[r²SCAN+SOC] Ag₂GeSbS₄ (space group Pmn2₁), nitrogen at the sulfur position (NS) (site 2 of 3), site fraction 1/16 (remark: doubtful: the cells may differ in a second way, such as a distortion that only some of them made, so their differences needn't come from the stated change): mean density of states in a window of roughly ±0.4 eV centred on E_F = 0.127 states/eV per atom
[r2SCAN] double perovskite Sr₂IrCuO₆, manganese at the copper position (MnCu), site fraction 1/5 (remark: not the ground state): mean density of states in a window of roughly ±0.4 eV centred on E_F = 0.194 states/eV per atom, spin polarisation of the electronic states near the Fermi level = -53.81 %, total magnetization of the cell = 21.5 Bohr magnetons, maximum local spin moment = 3.209 Bohr magnetons
[PBEsol] Ir₃Ni₅ (space group Cmmm), neutral nickel vacancy (VNi) (site 2 of 3), 32 atoms/cell: mean density of states in a window of roughly ±0.4 eV centred on E_F = 1.539 states/eV per atom
[r²SCAN+SOC] Zr₂WSi₂ (space group P4/mbm), neutral silicon vacancy (VSi), 30 atoms/cell: mean density of states in a window of roughly ±0.4 eV centred on E_F = 0.410 states/eV per atom
[HISS] Mo₂CrRuN₄ (space group P3̄m1): mean density of states in a window of roughly ±0.4 eV centred on E_F = 0.308 states/eV per atom
[r²SCAN+D3(BJ)+SOC] Sr3Mg2Au4Ga2 (space group P-3m1), neutral Sr vacancy (12-fold site), 33-atom cell: mean density of states in a window of roughly ±0.4 eV centred on E_F = 0.481 states/eV per atom
[mBEEF] La₂ScPt₃Si₄ (space group P4̄m2), neutral scandium-on-platinum antisite defect (ScPt) (5-fold site), 30 atoms/cell: mean density of states in a window of roughly ±0.4 eV centred on E_F = 0.393 states/eV per atom
[LDA] rock-salt indium monoselenide: mean density of states in a window of roughly ±0.4 eV centred on E_F = 0.448 states/eV per atom
[MS-PBEl] LuRhSn (space group P31m), platinum at the rhodium position (PtRh) (next to 6 Lu and 3 Sn), site fraction 1/9: mean density of states in a window of roughly ±0.4 eV centred on E_F = 0.507 states/eV per atom
[PBEsol] Y₂RhCoC (space group P4/mmm), neutral rhodium-on-cobalt antisite defect (RhCo), 30 atoms/cell: mean density of states in a window of roughly ±0.4 eV centred on E_F = 0.618 states/eV per atom
[r2SCAN] HfPd₅Si (space group Cmmm): mean density of states in a window of roughly ±0.4 eV centred on E_F = 0.246 states/eV per atom
[r2SCAN] Pt₂Cu₃Al₄ (space group P2/m), palladium at the copper position (PdCu) (next to 5 Al, 2 Cu and 3 Pt), site fraction 1/12: mean density of states in a window of roughly ±0.4 eV centred on E_F = 0.321 states/eV per atom
[r2SCAN] Y2PdGa (space group Fm-3m), neutral Pd-on-Ga antisite, 32-atom cell: mean density of states in a window of roughly ±0.4 eV centred on E_F = 0.552 states/eV per atom
[r2SCAN] FeCoNiAl (space group F-43m): mean density of states in a window of roughly ±0.4 eV centred on E_F = 0.611 states/eV per atom, spin polarisation of the electronic states near the Fermi level = -55.53 %, maximum local spin moment = 3.180 Bohr magnetons
[HISS] Mg₂Ta₂Ir₃ (space group R3̄m): mean density of states in a window of roughly ±0.4 eV centred on E_F = 0.271 states/eV per atom
[r2SCAN] Ti₄Ga₃ (space group Cmmm): mean density of states in a window of roughly ±0.4 eV centred on E_F = 0.486 states/eV per atom